First-principles data

| Formula | Space group | Method | Result |
|---|---|---|---|
| Pb₅HgS₄Se₂ | P-6m2, No. 187 | DFT-r2SCAN | volume 32.5 Å³ per atom |
| Au₃InSn₃Bi | Pmmm, No. 47 | rMGGAC | density of states within about 0.2 eV of the Fermi level 0.404 states/eV per atom |